DFT results

When La$_{2}$Pd$_{2}$In (P4/mbm) is calculated with HISS, the DOS within ~0.4 eV of E$_{F}$ is 0.501 states/eV per atom.
We ran PET-OMat-S (machine-learned potential) on In$_{2}$Cu$_{2}$BiSb (P$\bar{4}$m2) and found that its mean atomic volume is 23.7 A^3/atom.